Computed values

At the MACE-MPA-0+D3(BJ) (machine-learned potential) level, MgBa2SeO6 in Fm-3m shows a VRH shear modulus G of 77.31 GPa, a Hill-averaged Young's modulus of 194.2 GPa, a c11 of 196.6 GPa, a c12 of 100.5 GPa, a c44 of 106.4 GPa and a Poisson's ratio (Voigt–Reuss–Hill average) of 0.256. According to PBEsol, VIn2AsO8 in Amm2 has a B0 of 78 GPa. At the PET-MAD-S 1.6 (machine-learned potential) level, GaPtSi in F-43m shows an atomic volume of 17 Å³/atom. According to PBEsol, AgNa2Cl3 in Immm has a B0 of 33 GPa. According to r2SCAN, Al4InRhY in P4/mmm has a 300 K lattice-scattering resistivity in the basal plane of 9.976 μΩ·cm, a c-axis ρe-ph at 300 K of 23.32 μΩ·cm, an electron-phonon mass enhancement parameter λ of 0.235 and an electron mean free path (EMFP) at 300 K of 15.74 nm. At the r2SCAN level, ordered AlP0.25As0.75 in R3m (4 GPa) shows a dilatation ΔV/V of -4.458 %. At the HSE06 level, BaSrW2O8 in I-4 shows an atomic volume of 16 Å³/atom. According to r2SCAN, Na2HgSnSSe3 in Cm (remark: doubtful) has an average ε∞ of 5.322 and an isotropically averaged refractive index n(λ → ∞) of 2.307.